Calculated properties

Task: estimate the r2SCAN+rVV10 on rev-vdW-DF2 geometries result for an ordered monolayer of the thiol C12H23F3S (R-SH → RS* + H*, R = 12,12,12-trifluorododecyl, H* on a surface anion) on bare monoclinic HfO2(001) (3.79 molecules per nm², 1 per cell) (remark: this kind of calculation missed its lab check; such changes were mostly too negative).
Answer: WF shift vs. uncoated substrate (flat-band vacuum-level step) 1.44 eV